We ran PBE on a (11-20) slab of rhombohedral In2CS (space group R3m, no. 160) (5.8 Å thick film) and found that its calculated band-gap energy is 0.39 eV.
We ran PBEsol on cubic Cs2KGaCl6 (space group F-43m, no. 216) and found that its calculated band-gap energy is 3.70 eV.
We ran LDA on tetragonal Pb4Sn4S4TeSe3 (space group I4/mmm, no. 139) and found that its calculated band-gap energy is 0.00 eV.
When a (001)-cut slab of ordered Hf0.5Zr0.5O2 (film thickness ca. 7 Å, Miller indices {100} referred to the underlying tetragonal lattice) is calculated with HSE06, the calculated band-gap energy is 5.20 eV.